DFT results

Q: What does rev-vdW-DF2 give for tBuNH2 adsorbed on bare CoSi2(111), ending in a Si-Co-Si trilayer (coverage 0.91 per nm², intact)?
A: The min. d(N–Si), adsorbate N to surface Si is 2.00 angstrom.